Formula & Space group & System & Method & Remark & Activation energy of diffusion at a fixed vacancy concentration [eV] \\
\hline
ScAl & No. 221 & vacancy-assisted Be migration, on the Al sublattice, in a pair with one Al vacancy & RPBE on r2SCAN geometries & the same calculation in r2SCAN missed its lab check; the whole cell distorts, so it may depend on the cell's size; an upper bound & 2.46 \\
Mo3Si & Pm-3n & K migration by the vacancy mechanism, on Mo's site, paired with a vacancy of Mo & PBEsol on r2SCAN geometries & the same calculation in r2SCAN missed its lab check & 2.10 \\
OsAl & No. 221 & vacancy-assisted La migration, on the Al sublattice, in a pair with one Al vacancy & optB86b-vdW on r2SCAN geometries & the same calculation in r2SCAN missed its lab check; an upper bound & 3.18 \\
NiAl & No. 221 & vacancy-assisted Ca migration, starting from Ca_Ni + V_Ni, lowest-energy pair with Ca moved to the Al site & PBEsol on r2SCAN geometries & the same calculation in r2SCAN missed its lab check; may not be converged with the cell's size; an upper bound & 2.53 \\
Al3Sc & Pm-3m & Os migration by the vacancy mechanism, on Al's site, paired with a vacancy of Al & r²SCAN & this method missed its lab check & 2.35 \\
NbSi$_{2}$ & No. 180 & vacancy-assisted Au migration, on the Si sublattice, in a pair with one Si vacancy & r²SCAN & this method missed its lab check & 0.66 \\
TiSi$_{2}$ & No. 63 & vacancy-assisted Pd migration, substituting for Si, with an Si vacancy partner, cell setting a < c < b & RPBE on r2SCAN geometries & the same calculation in r2SCAN missed its lab check & 1.26 \\
HfB$_{2}$ & No. 191 & vacancy-assisted Mn migration, on the Hf sublattice, in a pair with one Hf vacancy & RPBE on r2SCAN geometries & the same calculation in r2SCAN missed its lab check; may not be converged with the cell's size & 5.16 \\
ZrSi$_{2}$ & No. 63 & vacancy-assisted Hf migration, on Zr's site, paired with a Zr vacancy, axes c < a < b & RPBE on r2SCAN geometries & the same calculation in r2SCAN missed its lab check & 5.01 \\
Pd$_{2}$Si & No. 189 & vacancy-assisted Sn migration, on the Pd sublattice, in a pair with one Pd vacancy & PBEsol on r2SCAN geometries & the same calculation in r2SCAN missed its lab check; an upper bound & 1.13 \\
NbAl$_{3}$ & No. 139 & vacancy-assisted Os migration, on the Al sublattice, in a pair with one Al vacancy & RPBE on r2SCAN geometries & the same calculation in r2SCAN missed its lab check & 1.15 \\
RuAl & No. 221 & vacancy-assisted Ca migration, on the Ru sublattice, in a pair with one Ru vacancy & optB86b-vdW on r2SCAN geometries & the same calculation in r2SCAN missed its lab check; an upper bound & 1.83 \\